{"formula": "trigonal B2 C8 Hg1 N8", "sg": "#164", "xc": "HSE12+SOC", "theoretical direct band gap [eV]": 6.946}
{"formula": "triclinic Ga1 S2", "sg": "#2", "xc": "rVV10", "remark": "doubtful: it relaxed to a cell whose proportions differ from the given one's by over 8%", "theoretical direct band gap [eV]": 0.926}